DFT results

GAM gives HfZr₂ (Cmcm, #63) an electronic density of states near the Fermi level (within about 0.2 eV) of 0.898 states/eV per atom.